- Cu3RhF9 (Cc): r2SCAN+U electric field gradient Vzz at Rh -8.14 ×10²¹ V/m², electric field gradient asymmetry η at the rhodium nucleus 0.66
- Nb3Ru4Ge (R-3m): r2SCAN meta-GGA atomic volume 15.2 Å3/atom
- Y5Ni2Si (I4/mcm): r2SCAN meta-GGA Fermi-level density of states 0.87 per eV per atom
- YCoS3 (Pnma): r2SCAN meta-GGA me* along b 0.89 m0, effective electron mass in the c direction 0.95 m0, electron effective mass along a 1.7 m0
- Ba2InMoO6 (R-3m): r2SCAN+U ⟨q_Bader⟩(Ba) 1.62 e, ⟨q_Bader⟩(In) 1.93 e, ⟨q_Bader⟩(Mo) 2.62 e, ⟨q_Bader⟩(O) -1.30 e
- Ag9BS6 (P1): r2SCAN meta-GGA electron effective mass 0.18 m0
- K3Cu2NiF9 (C2): r2SCAN+U ⟨q_Bader⟩(K) 0.90 e, ⟨q_Bader⟩(Cu) 1.44 e, ⟨q_Bader⟩(Ni) 1.49 e, ⟨q_Bader⟩(F) -0.79 e
- Ag3O (P21/m): r2SCAN meta-GGA ⟨q_Bader⟩(Ag) 0.34 e, ⟨q_Bader⟩(O) -1.02 e
- Sr3LaCu2O8 (Amm2): r2SCAN meta-GGA net magnetic moment μ 0.00 μ_B/atom
- Rb2H2Te (C2/c): r2SCAN with spin–orbit coupling SOC-induced valence-band spin splitting 0.00 meV, valence-band spin-splitting constant 0.00 eV Å, conduction band spin-splitting energy 0.00 meV, conduction-band spin-splitting constant α 0.00 eV Å
- Li2ZnGe (F-43m): r2SCAN meta-GGA dNN(Li–Ge) 2.64 Å, Li–Li nearest-neighbor distance 2.64 Å, dNN(Li–Zn) 2.64 Å
- Ta5RuPt4 (P4/mmm): r2SCAN meta-GGA real part of the relative permittivity at 633 nm -4.2, ε″(633 nm) 30